Calculated properties

cubic BP (111)B/hexagonal AlN (0001)A heterojunction | r2SCAN+rVV10 with HSE06 band edges | E_v(film) - E_v(substrate) 2.84 eV | E_c(film) - E_c(substrate) -0.857 eV
tetragonal AlInAs₂ (100) [zincblende (110)]/X₁-La₂SiO₅ (10-1) heterojunction | r2SCAN+rVV10 with HSE06 band edges | E_v(film) - E_v(substrate) 3.23 eV | E_c(film) - E_c(substrate) -1.61 eV
Al₂SiO₅ (101)/Ag (111) interface | r2SCAN+rVV10 (remark: this method failed a lab check: a work of adhesion's change between two substrates) | work of separation 0.570 J/m² | work of adhesion (lesser of the work of separation and twice the metal surface energy) 0.570 J/m² | Young's contact angle 123 degrees
P41212 Ti5Si4(001) on Pm-3m BaSnO3(100) | r2SCAN+rVV10 | shortest interfacial contact distance 1.68 Å | dipole-induced potential shift at the interface 0.327 eV
Ag(001) on Y2Si2O7(111) (thortveitite structure) | r2SCAN+rVV10 with HSE06 band edges | Schottky barrier to the conduction band 2.53 eV
Pb/InAs (001) | r2SCAN with HSE06 band edges (remark: this method failed a lab check: a barrier's change between two contacts on one III–V crystal; this method failed a lab check: a barrier's change between two nitrides or other such compounds on Si or Ge) | Schottky barrier to the conduction band -0.166 eV | Schottky barrier to the valence band 0.415 eV
Fm-3m NbN(100) on R-3 MgPdF6(21-3-2) | r2SCAN+rVV10 with HSE06 band edges (remark: this method failed a lab check: a barrier's change between two metals on one substrate) | Schottky barrier to the conduction band 0.781 eV | Schottky barrier to the valence band 3.46 eV
orthorhombic BiInO₃ (110) grown on rock-salt MgO (100) | r2SCAN+rVV10 | work of separation 0.578 J/m² | shortest interfacial contact distance 2.11 Å | dipole-induced potential shift at the interface -0.0799 eV
Gd₃Si₅/CdSe (10-10) | r2SCAN with HSE06 band edges (remark: this method failed a lab check: a barrier's change between two contacts on one III–V crystal; this method failed a lab check: a barrier's change between two nitrides or other such compounds on Si or Ge; 4f levels left out) | Schottky barrier to the conduction band -0.323 eV | Schottky barrier to the valence band 1.74 eV
LiNb₂O₅ (#63), compare: mixture | DFT-PBEsol | PBEsol band gap 0.00 eV
P63/mmc Er(0001) on P63mc AlN(0001)A | r2SCAN+rVV10 | shortest interfacial contact distance 2.23 Å | dipole-induced potential shift at the interface 0.316 eV
cubic ScPdSb (110)/zircon-type HfSiO₄ (101) heterojunction | r2SCAN+rVV10 with HSE06 band edges | E_v(film) - E_v(substrate) 5.13 eV | E_c(film) - E_c(substrate) -1.76 eV
C-type Lu₂O₃ (110) grown on cubic Li₂Se (110) | r2SCAN+rVV10 | work of separation 1.03 J/m² | shortest interfacial contact distance 1.85 Å | dipole-induced potential shift at the interface -1.52 eV
ZrS3 on GaGeTe | r2SCAN+rVV10 with HSE06 band edges (remark: this method failed a lab check: barrier for holes) | E_v(bottom layer) - E_v(top layer) 1.20 eV
film of hexagonal Ti₂AlC (0001) on rhombohedral RbSmO₂ (10-14), fit 2 | r2SCAN+rVV10 with HSE06 band edges (remark: this method failed a lab check: a barrier's change between two metals on one substrate; 4f levels left out) | Schottky barrier to the conduction band 0.808 eV | Schottky barrier to the valence band 4.08 eV
anti-PbCl2-type Cs₂S (001) grown on cubic Si (100), fit 2 | r2SCAN+rVV10 | work of separation 0.820 J/m² | shortest interfacial contact distance 2.18 Å | dipole-induced potential shift at the interface -3.27 eV